Simulation summary

LDA predicts that the (221) facet of Mo3Al2C [No. 213] has a γ_surf of 2.53 J/m2. r²SCAN predicts that FeZn6 [No. 225] has a volume of 14.5 Å³ per atom.